Formula & Space group & System & Method & Remark & Result \\
\hline
zircon-type HfSiO4 & - & K replacing Si & HSE06 & - & shortest K–O separation, defect charge 0 2.27 Å; off-center distance of the K dopant, charge state 0 1.45 Å; shortest K–O separation, defect charge -1 2.27 Å; off-center distance of the K dopant, charge state -1 0.93 Å; shortest K–O separation, defect charge -3 2.19 Å; off-center distance of the K dopant, charge state -3 0.92 Å \\
HfZrO4 & Cmmm & K replacing Zr & r²SCAN & this charge state isn't settled & shortest K–O separation, defect charge +1 2.35 Å; off-center distance of the K dopant, charge state +1 0.41 Å; shortest K–O separation, defect charge -2 2.34 Å; off-center distance of the K dopant, charge state -2 0.30 Å \\